Calculated properties

With r2SCAN+rVV10, we obtain for Ga$_2$Te$_5$ (I4/m, tetragonal) a principal EFG component V$_{zz}$ at the Ga site of -0.93 ×10²¹ V/m², an electric field gradient asymmetry η at the gallium nucleus of 0.00, a magnitude of e²qQ/h at the Ga site of 3.85 MHz and a highest nuclear quadrupole resonance frequency of gallium of 1.93 MHz.

Calculations on Ni$_7$Ti (P-6m2, hexagonal) with DFT-r2SCAN yield a principal EFG component V$_{zz}$ at the Ti site of -0.74 ×10²¹ V/m², an electric field gradient asymmetry η at the titanium nucleus of 0.00, a magnitude of e²qQ/h at the Ti site of 4.43 MHz and a highest nuclear quadrupole resonance frequency of titanium of 0.949 MHz.

With DFT-r2SCAN, we obtain for Ag$_2$Sb (C2/m, monoclinic) a formation enthalpy of 0.10 eV per atom.

Calculations on FeNi4Zn5 (P4/mmm) with DFT-r2SCAN yield a worst-axis resistivity scaling figure of merit ρ$_0$ × λ of 13.3 ×10⁻¹⁶ Ω m².